compound  space group  theory  remark  result
TaNb2S6  C2/m  r2SCAN+rVV10  -  unscreened intraband plasma energy 2.80 eV; minimum unscreened plasma energy over polarizations 0.96 eV; lowest plasmon excitation energy 21.32 eV; plasmonic quality factor −ε1/ε2 at 633 nm 0.09; αs (opaque sample) 58 %; visible light transmittance of a 10 nm film 63 %
Ca2Ga3Si  Pmm2  r²SCAN  -  unscreened intraband plasma energy 3.53 eV; minimum unscreened plasma energy over polarizations 3.28 eV; lowest plasmon excitation energy 13.60 eV; interband transition threshold 0.82 eV; αs (opaque sample) 56 %; visible light transmittance of a 10 nm film 18 %
Ni3AsSe  Pmc2_1  r²SCAN  elastically unstable  elastic constant C44 39.1 GPa; elastic constant C55 -13.3 GPa; elastic constant C66 10.2 GPa
Ta2V4Si3C3  C2/c  r²SCAN  -  per-atom electron population of the occupied Ta(5d) states 4.0; normalized first moment of the occupied Ta 5d projected density of states about EF -3.89 eV; per-atom electron population of the occupied V(3d) states 4.0; normalized first moment of the occupied V 3d projected density of states about EF -2.91 eV; per-atom electron population of the occupied Si(3p) states 2.8; normalized first moment of the occupied Si 3p projected density of states about EF -4.26 eV
orthorhombic SiS2  -  GW (G₀W₀@r2SCAN)  -  calculated electronic band gap 4.92 eV
La4ScSb5  I4/mmm  r2SCAN+rVV10  -  formation energy from the elements -1.38 eV atom⁻¹
Mg8Ag6Sn  R-3  r²SCAN  -  average Bader volume of Mg 8.1 Å^3; average Bader volume of Ag 36.9 Å^3; average Bader volume of Sn 28.1 Å^3
Au2GeTe  R-3m  r²SCAN  metallic, and in good metals electrons carry most of the heat  B/G 4.74; longitudinal acoustic velocity 3.19 km s⁻¹; sound velocity vT (shear mode) 1.30 km s⁻¹; vm 1.47 km s⁻¹; Debye temperature 157 K; minimum lattice thermal conductivity 0.42 W/(m K)
Sr2Zn3InAl4  P-4m2  r²SCAN  -  magnitude of the In quadrupole coupling constant 164 MHz; highest NQR transition frequency for In 27.3 MHz
MgAu3In  Cm  r²SCAN  -  Vzz at the Mg nucleus 0.94 ×10²¹ V/m²; η of the EFG at Mg 0.10; magnitude of the Mg quadrupole coupling constant 4.51 MHz; highest NQR transition frequency for Mg 1.35 MHz; Vzz at the In nucleus -5.09 ×10²¹ V/m²; η of the EFG at In 0.69
Sr2PtH6  Cmce  r²SCAN  -  splitting of the top two valence bands 0.00 eV
ScTiRhIr  F-43m  r²SCAN  -  avg. Bader charge (Sc) 1.60 e; avg. Bader charge (Ti) 1.51 e; avg. Bader charge (Rh) -1.20 e; avg. Bader charge (Ir) -1.90 e
C9H19O4PSi  P2_1  r2SCAN+rVV10  -  effective mass of electrons along the crystallographic c axis 3.1 m0; electron effective mass along b 7.6 m0; electron effective mass perpendicular to the bc plane 23 m0
LaCmO2Br2  P4mm  r2SCAN+rVV10  -  average Bader volume of La 18.9 Å^3; Bader basin volume averaged over Cm sites 18.3 Å^3; average Bader volume of O 12.4 Å^3; average Bader volume of Br 30.7 Å^3
La2MgSn8  P4/mmm  r²SCAN  -  per-atom electron population of the occupied La(5d) states 2.4; normalized first moment of the occupied La 5d projected density of states about EF -2.85 eV; per-atom electron population of the occupied La(4f) states 0.2; normalized first moment of the occupied La 4f projected density of states about EF -1.26 eV; per-atom electron population of the occupied Sn(5s) states 1.6; normalized first moment of the occupied Sn 5s projected density of states about EF -6.97 eV
Sr2GaSi3  Pmm2  r²SCAN  -  CIE L* 60; CIELAB a* 2; b* -12; CIE 1976 a,b chroma 12